ordered Cd0.75Hg0.25Se [R3m, no. 160] by DFT (PBEsol) => lowest optical phonon at the zone centre (negative if imaginary) 21.62 cm⁻¹
NbV4Ge4 [I4/m, no. 87] by r2SCAN meta-GGA => energy of formation 0.1 eV per atom
ZnHg6S2Se5 [R3m, no. 160], +3.38% shear strain between [0001] and [1-100] by Stillinger-Weber (force field) (remark: without LO-TO splitting) => top optical phonon 340 cm⁻¹
CdLiKO2 [C2/m, no. 12] by MACE-MPA-0+D3(BJ) (machine-learned potential) => shear modulus (Hill average) 17.89 GPa, Young's modulus (Hill average) 47.87 GPa, Poisson's ratio (Hill average) 0.338, longitudinal speed of sound in a polycrystal 4.222 km/s, transverse speed of sound in a polycrystal 2.088 km/s, elastic Debye temperature 280.4 K